DFT results

According to r2SCAN+rVV10, ReSeS in F-43m has a formation energy per atom of -0.57 eV/atom.
According to DFT-r2SCAN, UCoGa5 in P4/mmm (no spin) has a formation energy per atom of -0.30 eV/atom.
At the r2SCAN+U level, TlCoF6 in P-1 shows a formation energy per atom of -2.05 eV/atom.
At the DFT-PBE level, GdNiSi in Pnma shows a formation energy per atom of -0.78 eV/atom.
According to DFT-r2SCAN, NaCdTl in Cmcm has a formation energy per atom of -0.10 eV/atom.
At the DFT-r2SCAN level, Ba2Pt9Ag2Cd6 in R-3m shows a formation energy per atom of -0.48 eV/atom.
At the DFT-r2SCAN level, BaCr2Te4 in P21/m shows a formation energy per atom of -0.91 eV/atom.
According to r2SCAN+U, Sr2NiPoO6 in P21/c has a formation energy per atom of -2.00 eV/atom.
At the r2SCAN+U level, KNd2NiO5 in Immm shows a formation energy per atom of -2.60 eV/atom.
According to r2SCAN+D4, SbBr4Cl in P-1 has a formation energy per atom of -0.51 eV/atom.
At the r2SCAN+U+rVV10 level, FeAu3Cl6 in R-3 shows a formation energy per atom of -0.56 eV/atom.
At the DFT-r2SCAN level, CsAu2F7 in Cmce shows a formation energy per atom of -1.56 eV/atom.